Computed values

| crystal | case | method | remark | result |
|---|---|---|---|---|
| amorphous oxide with a metal composition of In:Ga:Zn = 5:1:6 | 10 O atoms (those within 4 Å of the defect) at an O vacancy (charge +2; the missing O was bonded to 2 In and 1 Ga; nearest metals Ga at 1.8 Å, In at 2.4 Å, In at 2.6 Å, Zn at 3.2 Å and In at 3.5 Å) | DFT-r2SCAN | not checked against measurements; a learned potential made the glass; without the cell's charged background, about 0.2 eV higher per unit of positive charge | mean O 1s binding energy shift in the initial-state approximation, relative to the same atoms without the defect 0.14 eV |
| a-Ga-Zn-O (cation ratio Ga:Zn = 1:5) | 11 O atoms (those within 4 Å of the defect) at an O vacancy (charge 0; the missing O was bonded to 4 Zn; nearest metals Zn at 1.5 Å, Zn at 1.7 Å, Zn at 2.4 Å, Zn at 2.9 Å and Zn at 3.0 Å) | DFT-r2SCAN | not checked against measurements; a learned potential made the glass; includes a lasting rearrangement of the glass | mean O 1s binding energy shift in the initial-state approximation, relative to the same atoms without the defect 0.09 eV |
| a-In-Ga-O (cation ratio In:Ga = 1:5) | 11 O atoms (those within 4 Å of the defect) at interstitial H (charge -1; as H on metal; nearest metals Ga at 1.6 Å, Ga at 2.1 Å, In at 2.9 Å, Ga at 3.0 Å and Ga at 3.0 Å) | DFT-r2SCAN | not checked against measurements; a learned potential made the glass; usually not the lowest form at this charge; without the cell's charged background, about 0.2 eV higher per unit of positive charge | mean O 1s binding energy shift in the initial-state approximation, relative to the same atoms without the defect -0.09 eV |
| amorphous In-Ga-Zn oxide (In:Ga:Zn = 3:1:1) | 98 O atoms, defect-free, quenched sample 8 | DFT-r2SCAN | not checked against measurements; a learned potential made the glass | initial-state O 1s BE shift vs. the overall O mean, averaged over the 8 atoms with 3 In and 1 Ga nearest neighbors 0.28 eV; initial-state O 1s BE shift vs. the overall O mean, averaged over the 9 atoms with 3 In and 1 Zn nearest neighbors 0.23 eV; mean O 1s core-level binding-energy shift in the initial-state approximation for the 10 sites bonded to 4 In, with respect to the mean of all O sites 0.20 eV; initial-state O 1s BE shift vs. the overall O mean, averaged over the 7 atoms with 1 In and 2 Ga nearest neighbors -0.06 eV; initial-state O 1s core-level shift (CLS) averaged over the 8 sites bonded to 1 In, 1 Ga and 1 Zn and referenced to the mean binding energy of all O sites -0.18 eV |
| amorphous Ga-Zn oxide (Ga:Zn = 1:1) | 14 O atoms (those within 4 Å of the defect) at an O vacancy holding two H (charge 0; as two H on metals; the missing O was bonded to 2 Ga and 1 Zn; nearest metals Ga at 1.8 Å, Ga at 2.1 Å, Zn at 2.1 Å, Ga at 3.5 Å and Zn at 3.7 Å) | DFT-r2SCAN | not checked against measurements; a learned potential made the glass | mean O 1s binding energy shift in the initial-state approximation, relative to the same atoms without the defect 0.03 eV |
| amorphous oxide with a metal composition of In:Ga:Zn = 2:3:1 | 11 non-hydroxyl O atoms (those within 4 Å of the defect) at interstitial H (charge +1; as a hydroxyl; nearest metals Ga at 2.4 Å, Ga at 2.7 Å, Ga at 2.7 Å, Ga at 3.4 Å and In at 3.5 Å) | DFT-r2SCAN | not checked against measurements; a learned potential made the glass; without the cell's charged background, about 0.2 eV higher per unit of positive charge | mean O 1s binding energy shift in the initial-state approximation, relative to the same atoms without the defect 0.13 eV |